Simulation summary

r²SCAN with a full core hole run on melt-quenched amorphous InGaZnO₄ (quench rate 3 K/ps), O atom (neighbours Ga at 1.86 Å (which has 4 O), In at 2.08 Å (5 O), In at 2.17 Å (6 O)), non-defective cell, melt-quench realization 8, spectrum broadened by 1 eV, photon energies calibrated using the experimental ZnO peak (remark: such values missed their lab check; a learned potential made the glass) finished: photon energy at which the O K-edge absorption cross section first reaches 0.25 Mb = 531.92 eV, center of gravity of the O K-edge absorption from 528 to 548 eV = 538.32 eV, O K-edge XANES peak energy (peak 1 of 2) = 533.7 eV, energy of the 2nd of 2 maxima in the oxygen K-edge X-ray absorption spectrum = 537.2 eV
r2SCAN run on zinc blende indium(III) phosphide in F4̄3m, no. 216, Mg–S complex (MgIn–SP), charge 0, atom: P with 1 Mg at 2.50 Å and 3 In at 2.53 to 2.55 Å, 2.5 Å from the defect finished: P Bader charge q (ground state) = -1.06 e, Δq_Bader(P) relative to the pristine bulk = -0.24 e
ωB97M-V/SMD//B3LYP-D4 run on HBr-induced splitting of MoO₂(OH)-OMoO₂OH (MoO₃ model cluster) at its Mo–O bond under aqueous conditions, with 3 extra waters treated explicitly, 1 mol L⁻¹ preassembled etchant, metal first coordinates the incoming group (remark: this method missed its lab check; includes the metal's uptake of water; the metal may hold too few waters; forms with a further bridge, which can be much lower, were left out) finished: ΔE_el(separated reactants → reactant complex) = -77.4 kJ mol⁻¹, electronic energy of the intermediate (bond intact, new non-water ligand on the metal) relative to separated reactants = -75.2 kJ mol⁻¹, ΔE_elec of the product complex vs. separated reactants = -60.7 kJ mol⁻¹
r2SCAN run on indium vacancy (V_In) close to the interface of arsenic-terminated In₀.₅Ga₀.₅As(001) with Al₂O₃, 5.4 Å into the In0.5Ga0.5As from interface 2, the lower As-terminated (001) face of In0.5Ga0.5As against Al2O3, at a site bonded to 4 As, Fermi level at the VBM of In0.5Ga0.5As, against tetragonal In (remark: one site in one model; not checked against measurements) finished: E_f (q = 0) = 2.89 eV, E_f (q = -1) = 2.82 eV, E_f (q = -2) = 3.59 eV, E_f (q = -3) = 4.13 eV
transition-state theory on RPBE//r²SCAN+rVV10 run on hydroxylated rutile SnO₂(110) with 4.7 terminal OH and 4.7 bridging OH per nm², reaction O-Sn(iPr)(NMe2)2* + H2O → O-Sn(iPr)(NMe2)(OH)* + HNMe2 (co-reactant's ligand exchange; following O-H* + Sn(iPr)(NMe2)3 → O-Sn(iPr)(NMe2)2* + HNMe2; the grafted Sn is bonded to one O of the surface), 1.29 nm² surface cell (remark: r2SCAN+rVV10 missed its lab check on barriers; a lower path may exist; sensitive to the slab's thickness) finished: lg(r/s⁻¹) per free surface site, gas → TS, 1 Torr, 100 °C = -2.4, lg(r/s⁻¹) per free surface site, gas → TS, 1 Torr, 200 °C = -1.5, lg(r/s⁻¹) per free surface site, gas → TS, 1 Torr, 300 °C = -0.9, lg(r/s⁻¹) per free surface site, gas → TS, 1 Torr, 400 °C = -0.4, lg(k/s⁻¹), adsorbed state → TS, at 100 °C = 5.4, lg(k/s⁻¹), adsorbed state → TS, at 200 °C = 6.8
transition-state theory on PBEsol run on single Pd adatom at a triangular-microfacet step edge (B step) on the (0001) face of Hf (remark: the same calculation in r2SCAN+rVV10 missed its lab check on barriers) finished: hopping rate per path along the step edge, at its foot, at 25 °C = 1e+10 s⁻¹, hopping rate per path along the step edge, at its foot, at 100 °C = 2.6e+10 s⁻¹
r2SCAN run on layered hexagonal (held flat) GaN with Be on 4.17% of the cation sites and Sn on 4.17% of the cation sites, stress-free, one quasi-random Ga44Be2Sn2N48 cell (remark: the same calculation in HSE06 missed its lab check) finished: theoretical bandgap energy (counting any defect levels) = 1.71 eV
PBEsol on rescaled r²SCAN geometries run on tetragonal dititanium nitride (Ti₂N) in P4₂/mnm, no. 136, Cl bound to the N vacancy (remark: not checked against measurements; the lowest interstitial has a host atom off its site, which may take a high barrier to reach; in the undisturbed crystal it would dissolve less, bind to vacancies more strongly and perhaps move faster) finished: log10 of the vacancy-to-host-atom ratio at which half of the chlorine is trapped at 100 °C = -26.7, log10 of the vacancy-to-host-atom ratio at which half of the chlorine is trapped at 400 °C = -14.6, log10 of the vacancy-to-host-atom ratio at which half of the chlorine is trapped at 800 °C = -9.0